Computed values

V3WCo2Ge3 (Amm2); PBEsol; crystal density: 9.418 g/cm³; average nearest-neighbor distance: 2.408 angstrom; a: 3.217 angstrom; b lattice parameter: 11.43 angstrom; c-axis lattice parameter: 6.450 angstrom; mean bond length between the V site and its 11 nearest neighbours: 2.691 angstrom
C14H8Se2 (P21/c); mBEEF; average electron effective mass: 2.26 m_e
C₁₂H₄P₂Se₂ (#2), at 2 GPa; r2SCAN+D3(BJ); computed lowest direct band-gap energy E_dir: 0.495 eV
Ti₃Pd₂PtIn₃ (#189); TASK; magnetic moment per atom: 0.27 Bohr magnetons per atom
ordered Mn₃Si₀.₅Ge₀.₅C (#121), +2% biaxial strain in the (001) plane; r2SCAN; density of states N(E) averaged over approximately EF ± 0.2 eV: 0.434 states/eV per atom; spin polarisation near the Fermi level: -9.85 %; highest spin moment of any atom: 3.178 Bohr magnetons; E_strain: 11.56 meV per atom; half-trace of the in-plane stress tensor (compression negative): 7.322 GPa
SrPdAl₃ (#107); HSE06; E_form: -0.59 eV/atom
C6H10F6N2Si (P2/c), at 8 GPa; LDA; computed lowest direct band-gap energy E_dir: 3.830 eV
strontium iron niobate (#12), -1.2% uniaxial strain along [010]; SevenNet-0 (machine-learned potential) (remark: not the ground state); E_strain: 1.122 meV per atom; uniaxial tensile stress (negative in compression): -2.317 GPa
C₂H₆Hg (#14), on the lattice of C2H6Zn; rVV10; computed Eg: 3.89 eV
FeBiTe (#14), on the lattice of FeSbTe; PBEsol; computed lowest direct band-gap energy E_dir: 0.446 eV
CsSnS₃ (#2); HSE06; computed lowest direct band-gap energy E_dir: 2.904 eV [lab value: band gap = 2.44 eV (triclinic)]
TeAsBr (#12); HSE06+D3; a: 13.44 angstrom; b lattice parameter: 3.926 angstrom; c-axis lattice parameter: 8.709 angstrom; crystal density: 5.430 g/cm³; average nearest-neighbor distance: 2.717 angstrom; angle between the a and c axes of the conventional cell: 131.2 deg
PtCuAl₂ (#67); r2SCAN; density of states N(E) averaged over approximately EF ± 0.2 eV: 0.199 states/eV per atom
Ag₂ZnSiS₄ (#82), -1.5% biaxial strain in the (001) plane; r2SCANh; computed lowest direct band-gap energy E_dir: 2.940 eV [lab value: unstrained Ag2ZnSiS4 (monoclinic, Pc): band gap = 3.28 eV (direct)]
PbMgS₂ (#156), at 2 GPa; LDA; average electron effective mass: 0.46 m_e
Ir₆LiAl₅ (#65), +0.5% uniaxial strain along [001]; r2SCAN; d_max from Li to its first coordination shell: 2.587 angstrom; average Poisson strain: -0.127 %
U4ReOsAl6 (P-3m1), +4.5% uniaxial strain along [0001], other dimensions held; r2SCAN; density of states N(E) averaged over approximately EF ± 0.4 eV: 0.873 states/eV per atom; spin polarisation near the Fermi level: 60.73 %; highest spin moment of any atom: 2.435 Bohr magnetons
ordered AlTe₀.₅Se₀.₅ (#156); PET-OMat-S+D3(BJ) (machine-learned potential); VRH shear modulus G: 12.51 GPa; Hill-averaged Young's modulus: 32.72 GPa; stiffness matrix element C11: 76.58 GPa; stiffness matrix element C12: 24.63 GPa; stiffness matrix element C13: 10.11 GPa; stiffness matrix element C33: 35.74 GPa
TlTaF6 (R-3m); DD-r2SCANH; onset of the high-absorption region (α ≥ 10/μm): 9.720 eV; optical reflectivity at a wavelength of 589 nm: 4.023 %; refractive index at 589 nm: 1.502; k (589 nm): 0.000; refractive index at 193 nm: 1.608; k (193 nm): 0.000
Mo3AlC2 (P63/mmc), on the lattice of Mo3GaC2; r2SCAN; average nearest-neighbor distance: 2.222 angstrom; mean bond length between the Al site and its 12 nearest neighbours: 2.930 angstrom
FePd₄Au (#47), spins up-up-down-down; WC; magnetic moment per atom: 0.00 Bohr magnetons per atom
Sc₄Co₃ (#166); r2SCAN; B0: 100 GPa
xenon(II) fluoride (#225); r2SCAN+D3(BJ) (remark: doubtful: a missing or small moment may come from starting with too little spin, or none); density of states N(E) averaged over approximately EF ± 0.2 eV: 2.127 states/eV per atom; mean carrier speed at the Fermi energy: 1.654 10⁵ m/s; ΔE relative to I4/mmm: 891.3 meV per atom
Sc₂Zr₃N₄ (#164); SevenNet-0 (machine-learned potential); B0: 170 GPa